{"compound": "CCHCHCHCC* + O* -> CCCHCHCC* + OH* on Mo (321)", "method": "optB88-vdW//rev-vdW-DF2", "remark": "not checked against measurements", "reaction energy at infinite separation of the adsorbed species [eV]": 0.61}
{"compound": "cyclo[CH(O)CHCHCHCHCH]* decomposition to C₆H₆* and adsorbed atomic oxygen on the (101̄5) surface of ruthenium", "method": "optB88-vdW//rev-vdW-DF2", "remark": "not checked against measurements", "reaction energy at infinite separation of the adsorbed species [eV]": -1.39}